Computed values

orthorhombic BaCl2 [Pnma], (010) surface, 7.1 Å film; HSE06@PBE; calculated band gap 6.55 eV
CdHgSeTe [No. 160], (11$\bar{2}$0)-oriented surface, 6.7 Å film; DFT-PBEsol; ionization energy 5.26 eV
ZrGeO$_{4}$ [No. 65], (010)-oriented surface, 16.9 Å film; HSE06@PBE; electron affinity 5.72 eV
NaAlTe$_{2}$ [No. 38], neutral Al$_{\mathrm{Te}}$ (4-fold site), 36-atom cell, from the pure elements; r2SCAN+D3(BJ) (remark: doubtful: it includes the strain energy of another functional's geometry); formation energy 2.80 eV
YScSi$_{2}$O$_{7}$ [No. 5]; DFT-PBEsol; lattice constant a 6.689 Å; lattice constant b 8.663 Å; lattice constant c 4.690 Å
ZrGe2Si3N8 [Pm]; DFT-PBEsol (remark: doubtful: it includes the strain energy of another functional's geometry); formation energy -0.78 eV/atom
Ba3GeO5 [I4/mcm]; DFT-PBE; calculated band gap 3.00 eV
WMo2ReS8 [Pmm2], In substituting for Mo (site 1 of 2), 1 in 4; r2SCAN+D3(BJ); lattice constant a 3.207 Å; lattice constant b 12.22 Å; lattice constant c 5.619 Å; mean distance from the doped site to its 6 nearest neighbours 2.529 Å; change in volume per atom 2.759 %
2H-SiC [No. 186]; DFT-PBEsol; formation energy -0.27 eV/atom; vs experiment: SiC (phase not stated): formation enthalpy = -15 kcal/mol (298 K)
monoclinic AlAs$_{3}$Ga$_{2}$InSb [Pm, #6]; revPBE+D3(BJ); hole mass (harmonic mean over directions) 0.092 m_e; energy of mixing from AlInGa2Sb4 and AlInGa2As4 in the Pm structure 3.091 meV/atom
ScCd$_{3}$ [No. 194], (0001)-oriented surface, 7.2 Å film; DFT-r2SCAN (remark: doubtful); density of states within about 0.2 eV of the Fermi level 0.407 states/eV per atom
Re$_{2}$Cr [No. 164], (0001)-oriented surface, 19.7 Å film; DFT-PBE (remark: doubtful); work function 5.03 eV
CoNiGeSi3, (11-20) film, about 8 Å thick, with Pt for the outermost Co; DFT-PBE; calculated band gap 0.00 eV
SiSn [No. 40], (100)-oriented surface, 4.2 Å film, hydrogen-capped; r2SCAN+rVV10; electron affinity 3.05 eV
Ga2Al2P3As [Cm], (010) surface, 7.9 Å film; HSE06@PBE; calculated band gap 1.98 eV
InAl$_{3}$Sb$_{4}$ [No. 25], neutral Vac$_{\mathrm{Sb}}$ (next to 4 Al), 32-atom cell; DFT-PBE; mean outward shift of the defect site's first shell of neighbours -0.273 Å; largest shift of a host atom 0.338 Å
CoPt$_{2}$Ni [No. 47]; EAM (force field); lowest optical phonon at the zone centre (negative if imaginary) 72.95 cm⁻¹
HfZrTi$_{4}$N$_{6}$ [No. 12], neutral Hf$_{\mathrm{Ti}}$ (site 1 of 2), 24-atom cell, from the pure elements; DFT (LDA) (remark: doubtful: it includes the strain energy of another functional's geometry); formation energy -0.34 eV
W$_{2}$SSe$_{3}$ [No. 26], ultrathin sheet, 1 layer; DFT (LDA); calculated band gap 1.61 eV
TaNbN$_{2}$ [No. 187], neutral Vac$_{\mathrm{N}}$, 36-atom cell, from the pure elements; DFT (LDA); formation energy 5.42 eV
zinc-blende SiGe [No. 216]; DFT-PBE; volume 22.1 Å³/atom
BP [No. 194], ultrathin sheet, 3 layers; rev-vdW-DF2; mean distance to the nearest neighbour 1.853 Å; height between the outermost atoms 7.175 Å; mean spacing of the layers 3.587 Å
ZrSi$_{5}$N$_{8}$ [No. 82]; DFT-r2SCAN; calculated widest gap near the Fermi level 3.793 eV; calculated gap between filled and empty levels 3.793 eV
AuInSe$_{2}$ [No. 160], ultrathin sheet, 1 layer; PBE+D3(BJ); mean distance to the nearest neighbour 2.581 Å; height between the outermost atoms 3.672 Å; lattice constant a 4.322 Å